First-principles data

With r²SCAN+rVV10, we obtain for a Ge atom (in GeH2; bonded to 2 H, and to O and Si of the surface) of reacted GeH2 (turned into GeH3O (with OH from the slab, on Si)) on α-cristobalite SiO₂(101) surface with 4.9 single silanol groups per nm² (coverage 0.61 per nm²) (remark: other products may be lower) a distance from Ge to its nearest bonded H neighbour of 1.52 Å, a max. Ge-H bond distance of 1.53 Å, a length of the Ge-O bond to the substrate of 1.82 Å, a length of the Ge-Si bond to the substrate of 2.38 Å and a height along the surface normal, measured from the adsorbate-free slab's topmost heavy atom of 0.5 Å.